First-principles data

At the r2SCAN meta-GGA level, tetragonal B$_{2}$La$_{3}$N$_{3}$Pd$_{2}$ in I4/mmm, #139 shows a nearest-neighbour B–N distance of 1.41 Å, a nearest-neighbour Pd–B distance of 2.31 Å and a nearest-neighbour La–N distance of 2.54 Å.
At the r²SCAN+U level, monoclinic C$_{2}$CoLi$_{2}$O$_{6}$ in P2$_{1}$/c, #14 shows an electron effective mass for density of states calculations of 25 m_e, a CB effective density of states at 300 K of 3.2e+21 cm^-3, an energy separation to the next conduction band of the same spin of 0.97 eV, an effective mass of holes of 27 m_e, a valence band DOS mass of 15 m_e and an effective density of states in the valence band at 300 K of 1.4e+21 cm^-3.